TlGaSSe, freestanding sheet / LDA (remark: doubtful) / ionization potential (IP) 5.38 eV
(100)-oriented GeSc2SeTe3 surface (space group Imm2), 14.5 Å film / optB86b-vdW (remark: doubtful: it includes the strain energy of another functional's geometry) / specific surface energy 0.32 J/m²
NbMoCN (space group P3m1) / GGA-PBE / lattice parameter along the a axis 2.934 Å / lattice parameter c 5.784 Å / density 8.273 g/cc / average nearest-neighbor distance ⟨dNN⟩ 2.207 Å / minimum atomic pair distance r_min 2.182 Å
FeNiB2 (space group Amm2), neutral antisite Fe on the Ni sublattice (FeNi), 24-atom cell / GGA-PBEsol / average outward displacement of the defect's nearest neighbors -0.029 Å / maximum change in position of a host atom 0.063 Å
CoPd3 (space group Pm-3m) / EAM (force field) / volume per atom 14.0 Å³ per atom
Te5Se (space group C2), (100) surface, 17.6 Å film / r2SCAN+rVV10 / ionization potential (IP) 5.31 eV
(11-20)-oriented AuGaTe2 surface (space group P3m1), 6.6 Å film / LDA / specific surface energy 0.26 J/m²
CdZn2O3 (space group R3) / LDA (remark: doubtful: it includes the strain energy of another functional's geometry) / heat of formation -1.48 eV/atom